Calculated properties

Compound, Case, Method, Remark, Result
the reaction HCOOH* → CHOH* + O* on Mo(110) precovered with 7.1 F per nm², 1.12 nm² cell, r²SCAN+rVV10//rev-vdW-DF2, "the same calculation in rev-vdW-DF2 missed its lab check on clean surfaces' barriers; the layer rearranges into a higher form than its reference, and a lower one may exist; the barrier may be too high, as the path starts above the reactants' lowest state", activation energy from the adsorbed reactant 0.64 eV; reverse Ea relative to isolated adsorbed products 1.40 eV
surface reaction CHCHO_ads → C₂H₂_ads + O_ads on single-crystal Ru(10-15), -, r²SCAN+rVV10//rev-vdW-DF2, the same calculation in rev-vdW-DF2 missed its lab check, activation energy from the adsorbed reactant 0.71 eV
reaction RhCp(CO)2* → RhCp(CO)* + CO* on Rh(111) precovered with 12.7 H per nm², 1.57 nm² cell, rev-vdW-DF2, this method missed its lab check on clean surfaces' barriers, "activation energy from the adsorbed reactant 0.11 eV; Ea,app (from the gas-phase reactant) -2.47 eV; change in transition-state energy from the clean surface, with both energies relative to the gas 0.65 eV"
reaction Ir(EtCp)(cod)* → Ir(cyclo[C(CHCH3)CHCHCHCH])(cod)* + H* on Ir(111) precovered with 3.7 NH per nm², "1.61 nm² cell, cod: 1,5-cyclooctadiene", rev-vdW-DF2, this method missed its lab check on clean surfaces' barriers; the search may have missed a lower arrangement of the layer, activation energy from the adsorbed reactant 1.00 eV